Computed values

gaseous V(NMe2)2, name: bis(dimethylamido)vanadium by ωB97X-D3(BJ) => ZPE correction 4.426 eV
gaseous GaI3⁻, doublet, anion of: gallium triiodide by ωB97X-D3(BJ) => ZPE correction 0.049 eV